Formula, System, Theory, Remark, Result
Ge_Si near the a-SiO2/a-InGaZnO4 interface, "4-coordinated site (all O) in amorphous SiO2, 0.2 Å away from interface 2", TASK, one site in one model; shallow levels aren't counted, stable charge state across the a-InGaZnO4 band gap 0.00 e
"dried amorphous SiO2, with strained, exposed Si and 1.4 free OH per nm²", "C atom (bonded to H, 2 C and Mg; C-C 1.37 to 1.48 Å, C-Mg 2.34 Å) of intact adsorbed MgCp2, coverage 0.69 per nm²", PBEsol ΔSCF on r2SCAN+rVV10 geometries, "not checked against measurements; one small patch, and a learned potential made the glass; the surface is metastable, as it has a lower form; partly dissociated, with a bond stretched by over 18%; at best metastable, as a reacted form is lower; less sure, as electrons probably drifted into a level that the hole pulls down", "shift in carbon 1s binding energy from that of carbon bonded to H, 2 C and Mg in gaseous bis(cyclopentadienyl)magnesium 0.76 eV"